DFT results

| crystal | space group | case | method | remark | result | experimental value |
|---|---|---|---|---|---|---|
| tellurium (Te) | C2/m | - | PBEsol | - | a-axis length 7.514 Å; unit-cell parameter b 4.336 Å; length of lattice vector c 5.707 Å; mass per unit volume 6.837 g/cm3; average distance from each atom to its closest neighbor 3.093 Å; β angle of the conventional unit cell 90.01 degrees | Te (rhombic (as listed), metallic): density = 6.25 g/cm³ |
| barium monogermanide (BaGe) | P63/mmc | NiAs-type input structure | LDA | doubtful | a-axis length 4.036 Å | - |